## orthorhombic BiFeSe in Pbca, no. 61
r²SCAN results
4p-projected electron count per Se site in the occupied bands: 4.7
mean energy of the filled selenium 4p states measured from the Fermi level: -3.98 eV

## monoclinic CNa2O7SiSn in P2_1/m, no. 11
r²SCAN results
5s-projected electron count per Sn site in the occupied bands: 0.6
band center ε_5s − E_VBM of occupied Sn states: -7.01 eV
5p-projected electron count per Sn site in the occupied bands: 0.9
band center ε_5p − E_VBM of occupied Sn states: -4.43 eV
3p-projected electron count per Si site in the occupied bands: 0.9
band center ε_3p − E_VBM of occupied Si states: -3.83 eV

## ZnAu2F12 in C2/c
r²SCAN results
3d-projected electron count per Zn site in the occupied bands: 9.9
band center ε_3d − E_VBM of occupied Zn states: -3.34 eV
5d-projected electron count per Au site in the occupied bands: 7.9
band center ε_5d − E_VBM of occupied Au states: -5.09 eV
2p-projected electron count per F site in the occupied bands: 5.5
band center ε_2p − E_VBM of occupied F states: -2.32 eV

## orthorhombic NbSi6V2 in C222, no. 21
r²SCAN results
4d-projected electron count per Nb site in the occupied bands: 4.7
mean energy of the filled niobium 4d states measured from the Fermi level: -3.08 eV
3d-projected electron count per V site in the occupied bands: 4.2
mean energy of the filled vanadium 3d states measured from the Fermi level: -2.04 eV
3p-projected electron count per Si site in the occupied bands: 2.7
mean energy of the filled silicon 3p states measured from the Fermi level: -4.58 eV

## tetragonal Ba5In4Mg in P4/mmm, no. 123
r²SCAN results
5p-projected electron count per Ba site in the occupied bands: 6.0
mean energy of the filled barium 5p states measured from the Fermi level: -14.09 eV
5s-projected electron count per In site in the occupied bands: 1.7
mean energy of the filled indium 5s states measured from the Fermi level: -4.99 eV
5p-projected electron count per In site in the occupied bands: 2.7
mean energy of the filled indium 5p states measured from the Fermi level: -0.97 eV

## Zr5Ir2In4 in Pbam
r²SCAN results
4d-projected electron count per Zr site in the occupied bands: 3.0
mean energy of the filled zirconium 4d states measured from the Fermi level: -2.41 eV
5d-projected electron count per Ir site in the occupied bands: 8.0
mean energy of the filled iridium 5d states measured from the Fermi level: -3.42 eV
5s-projected electron count per In site in the occupied bands: 1.1
mean energy of the filled indium 5s states measured from the Fermi level: -6.41 eV

## cubic CuFe4Nb in F-43m, no. 216
r²SCAN results
4d-projected electron count per Nb site in the occupied bands: 4.4
mean energy of the filled niobium 4d states measured from the Fermi level: -2.54 eV
3d-projected electron count per Fe site in the occupied bands: 6.8
mean energy of the filled iron 3d states measured from the Fermi level: -2.42 eV
3d-projected electron count per Cu site in the occupied bands: 9.7
mean energy of the filled copper 3d states measured from the Fermi level: -2.94 eV

## hexagonal As3Cu6Sr2 in P-62m, no. 189
r²SCAN results
3d-projected electron count per Cu site in the occupied bands: 9.8
mean energy of the filled copper 3d states measured from the Fermi level: -2.91 eV
4s-projected electron count per As site in the occupied bands: 1.7
mean energy of the filled arsenic 4s states measured from the Fermi level: -11.15 eV
4p-projected electron count per As site in the occupied bands: 4.5
mean energy of the filled arsenic 4p states measured from the Fermi level: -3.09 eV

## orthorhombic AlAs3Sr3 in Cmce, no. 64
r2SCAN+rVV10 results
3p-projected electron count per Al site in the occupied bands: 2.0
4s-projected electron count per As site in the occupied bands: 1.7
band center ε_4s − E_VBM of occupied As states: -9.71 eV
4p-projected electron count per As site in the occupied bands: 4.6
band center ε_4p − E_VBM of occupied As states: -1.42 eV

## orthorhombic CdGe2K2O6 in C222_1, no. 20
r²SCAN results
4p-projected electron count per Ge site in the occupied bands: 1.0
band center ε_4p − E_VBM of occupied Ge states: -3.66 eV
2p-projected electron count per O site in the occupied bands: 5.1
band center ε_2p − E_VBM of occupied O states: -1.91 eV

## triclinic BaLaO6SrW in P-1, no. 2
r2SCAN+U results
5p-projected electron count per Ba site in the occupied bands: 5.9
band center ε_5p − E_VBM of occupied Ba states: -12.84 eV
5d-projected electron count per La site in the occupied bands: 1.3
band center ε_5d − E_VBM of occupied La states: -4.43 eV
4f-projected electron count per La site in the occupied bands: 0.3
band center ε_4f − E_VBM of occupied La states: -3.46 eV

## monoclinic C14H14Cu2I2N4 in C2/c, no. 15
r2SCAN+rVV10 results
3d-projected electron count per Cu site in the occupied bands: 9.7
band center ε_3d − E_VBM of occupied Cu states: -1.12 eV
2p-projected electron count per C site in the occupied bands: 2.6
band center ε_2p − E_VBM of occupied C states: -6.35 eV
2p-projected electron count per N site in the occupied bands: 3.3
band center ε_2p − E_VBM of occupied N states: -5.60 eV

## rhombohedral Ba6Sr7 in R-3m, no. 166
r²SCAN results
5p-projected electron count per Ba site in the occupied bands: 6.0
mean energy of the filled barium 5p states measured from the Fermi level: -14.92 eV

## tetragonal Ag3Hf2 in P4/nmm, no. 129
r²SCAN results
5d-projected electron count per Hf site in the occupied bands: 3.1
mean energy of the filled hafnium 5d states measured from the Fermi level: -2.10 eV
4d-projected electron count per Ag site in the occupied bands: 9.7
mean energy of the filled silver 4d states measured from the Fermi level: -5.59 eV

## monoclinic As4CoMn3 in P2/m, no. 10
r²SCAN results
4p-projected electron count per As site in the occupied bands: 3.9
mean energy of the filled arsenic 4p states measured from the Fermi level: -3.75 eV

## Ac3MoN5 in I4/mcm
r²SCAN results
6d-projected electron count per Ac site in the occupied bands: 1.3
band center ε_6d − E_VBM of occupied Ac states: -2.90 eV
5f-projected electron count per Ac site in the occupied bands: 0.4
band center ε_5f − E_VBM of occupied Ac states: -2.35 eV
4d-projected electron count per Mo site in the occupied bands: 3.8
band center ε_4d − E_VBM of occupied Mo states: -4.61 eV

## orthorhombic Cs2F7Pu2 in Cmmm, no. 65
r2SCAN+U results
2p-projected electron count per F site in the occupied bands: 5.6
mean energy of the filled fluorine 2p states measured from the Fermi level: -7.37 eV

## tetragonal Ce2Sb in I4/mmm, no. 139
r2SCAN+rVV10 results
5d-projected electron count per Ce site in the occupied bands: 2.3
mean energy of the filled cerium 5d states measured from the Fermi level: -1.62 eV
4f-projected electron count per Ce site in the occupied bands: 1.2
mean energy of the filled cerium 4f states measured from the Fermi level: -0.36 eV
5s-projected electron count per Sb site in the occupied bands: 1.4
mean energy of the filled antimony 5s states measured from the Fermi level: -9.29 eV

## Hf8C5N3 in R-3m
r²SCAN results
5d-projected electron count per Hf site in the occupied bands: 2.5
mean energy of the filled hafnium 5d states measured from the Fermi level: -4.29 eV
2p-projected electron count per C site in the occupied bands: 3.4
mean energy of the filled carbon 2p states measured from the Fermi level: -3.65 eV
2p-projected electron count per N site in the occupied bands: 4.2
mean energy of the filled nitrogen 2p states measured from the Fermi level: -5.12 eV

## triclinic C16H15NO3 in P-1, no. 2
r2SCAN+rVV10 results
2p-projected electron count per C site in the occupied bands: 2.8
band center ε_2p − E_VBM of occupied C states: -5.30 eV
1s-projected electron count per H site in the occupied bands: 0.7
band center ε_1s − E_VBM of occupied H states: -5.97 eV
2p-projected electron count per O site in the occupied bands: 4.3
band center ε_2p − E_VBM of occupied O states: -4.81 eV

## C15H14FNO2 in P-1
r2SCAN+rVV10 results
2p-projected electron count per C site in the occupied bands: 2.7
band center ε_2p − E_VBM of occupied C states: -5.10 eV
1s-projected electron count per H site in the occupied bands: 0.6
band center ε_1s − E_VBM of occupied H states: -6.07 eV
2p-projected electron count per O site in the occupied bands: 4.7
band center ε_2p − E_VBM of occupied O states: -3.99 eV

## monoclinic CCl2NOP in P2_1/c, no. 14
r2SCAN+rVV10 results
2p-projected electron count per C site in the occupied bands: 1.8
band center ε_2p − E_VBM of occupied C states: -6.11 eV
3p-projected electron count per P site in the occupied bands: 2.1
band center ε_3p − E_VBM of occupied P states: -4.14 eV
2p-projected electron count per O site in the occupied bands: 4.5
band center ε_2p − E_VBM of occupied O states: -5.28 eV

## tetragonal F5Fr2Zn in P4/mmm, no. 123
r²SCAN results
3d-projected electron count per Zn site in the occupied bands: 9.6
band center ε_3d − E_VBM of occupied Zn states: -4.93 eV
2p-projected electron count per F site in the occupied bands: 5.7
band center ε_2p − E_VBM of occupied F states: -1.81 eV

## orthorhombic MoNi3O10Te2 in P2_12_12_1, no. 19
r2SCAN+U results
3d-projected electron count per Ni site in the occupied bands: 8.2
band center ε_3d − E_VBM of occupied Ni states: -2.46 eV
4d-projected electron count per Mo site in the occupied bands: 3.4
band center ε_4d − E_VBM of occupied Mo states: -4.44 eV
5s-projected electron count per Te site in the occupied bands: 1.3
band center ε_5s − E_VBM of occupied Te states: -8.09 eV

## tetragonal As2PPt4Sr2 in I-4m2, no. 119
r²SCAN results
5d-projected electron count per Pt site in the occupied bands: 9.1
mean energy of the filled platinum 5d states measured from the Fermi level: -3.34 eV
4s-projected electron count per As site in the occupied bands: 1.7
mean energy of the filled arsenic 4s states measured from the Fermi level: -11.89 eV
4p-projected electron count per As site in the occupied bands: 3.8
mean energy of the filled arsenic 4p states measured from the Fermi level: -4.36 eV

## cubic cesium hexachlorogermanate (Cs2GeCl6) in Fm-3m, no. 225
r2SCAN+rVV10 results
5p-projected electron count per Cs site in the occupied bands: 6.0
band center ε_5p − E_VBM of occupied Cs states: -5.67 eV
4s-projected electron count per Ge site in the occupied bands: 1.1
band center ε_4s − E_VBM of occupied Ge states: -8.97 eV
4p-projected electron count per Ge site in the occupied bands: 2.0
3p-projected electron count per Cl site in the occupied bands: 5.5

## V6IrGa in Pm-3
r²SCAN results
3d-projected electron count per V site in the occupied bands: 4.0
mean energy of the filled vanadium 3d states measured from the Fermi level: -1.75 eV
5d-projected electron count per Ir site in the occupied bands: 7.8
mean energy of the filled iridium 5d states measured from the Fermi level: -4.05 eV
4s-projected electron count per Ga site in the occupied bands: 1.2
mean energy of the filled gallium 4s states measured from the Fermi level: -7.53 eV

## Ba2Cu3AuSb4 in P-4m2
r²SCAN results
5p-projected electron count per Ba site in the occupied bands: 6.0
mean energy of the filled barium 5p states measured from the Fermi level: -13.63 eV
3d-projected electron count per Cu site in the occupied bands: 9.8
mean energy of the filled copper 3d states measured from the Fermi level: -2.96 eV
5d-projected electron count per Au site in the occupied bands: 9.7
mean energy of the filled gold 5d states measured from the Fermi level: -4.77 eV

## monoclinic C9H17NO6 in P2_1, no. 4
r2SCAN+rVV10 results
2p-projected electron count per C site in the occupied bands: 2.7
band center ε_2p − E_VBM of occupied C states: -4.68 eV
1s-projected electron count per H site in the occupied bands: 0.6
band center ε_1s − E_VBM of occupied H states: -5.27 eV
2p-projected electron count per O site in the occupied bands: 4.7
band center ε_2p − E_VBM of occupied O states: -3.18 eV

## LiTlBi2O6 in R3
r²SCAN results
6s-projected electron count per Tl site in the occupied bands: 0.8
band center ε_6s − E_VBM of occupied Tl states: -6.12 eV
6p-projected electron count per Tl site in the occupied bands: 0.7
band center ε_6p − E_VBM of occupied Tl states: -3.66 eV
6s-projected electron count per Bi site in the occupied bands: 1.4
band center ε_6s − E_VBM of occupied Bi states: -8.79 eV

## tetragonal LaORhSb in P4/nmm, no. 129
r²SCAN results
5s-projected electron count per Sb site in the occupied bands: 1.6
mean energy of the filled antimony 5s states measured from the Fermi level: -10.41 eV
5p-projected electron count per Sb site in the occupied bands: 3.4
mean energy of the filled antimony 5p states measured from the Fermi level: -3.83 eV
2p-projected electron count per O site in the occupied bands: 4.7
mean energy of the filled oxygen 2p states measured from the Fermi level: -4.59 eV

## tetragonal LiPZr in I4/mmm, no. 139
r²SCAN results
4d-projected electron count per Zr site in the occupied bands: 3.2
mean energy of the filled zirconium 4d states measured from the Fermi level: -2.66 eV
3p-projected electron count per P site in the occupied bands: 4.0
mean energy of the filled phosphorus 3p states measured from the Fermi level: -3.79 eV